First-principles data

DFT (r2SCAN) gives the (10-10) surface of Nb3O (R-3c) an E_surf of 2.11 J m-2. DFT (r2SCAN) gives a (1 4 1) slab of Li2BeO2 (#72) an E_surf of 0.94 J m-2.